Compound	Case	Method	Shortest bond from adsorbate C to surface Ru [Å]	Shortest bond from adsorbate H to surface Ru [Å]	Longest C-H bond length within the adsorbate [Å]	C-C bond length within the adsorbate [Å]
adsorbed C2H5 on chd-precovered (1.9 nm⁻²) Ru(0001)	1.59 nm² cell, chd: 1,3-cyclohexadiene	rev-vdW-DF2	2.17	1.94	1.16	1.53